First-principles data

Y3Pt5Al4Si2 (Immm)
functional: DFT (r2SCAN)
magnetization M: 0.00 μ_B/atom

LiCuB₂Se₄ (Pc)
functional: hybrid DFT (HSE06)
calculated smallest direct band-gap energy E_g,dir: 3.26 eV
mass density: 4.89 g/cm3